Calculated properties

| Formula | Space group | Method | Remark | Formation energy referenced to the I4/mmm phases of AgSb3Te4 and AgBi3Te4 [meV atom⁻¹] |
|---|---|---|---|---|
| AgBiSb2Te4 | I4/mmm | MACE-MPA-0 (machine-learned potential) | doubtful: the cell and its end members may not have kept one structure | -0.341 |